First-principles data

[TASK] a Si dangling bond (backed by three O) near the interface of SiO2 on Si(110) (model 2), 3.5 Å into the amorphous SiO2 from interface 1 (remark: one site in one model; shallow levels aren't counted): stable charge state at the Si VBM = 1 e, stable charge state with the Fermi level at the conduction band minimum of Si = 0.00 e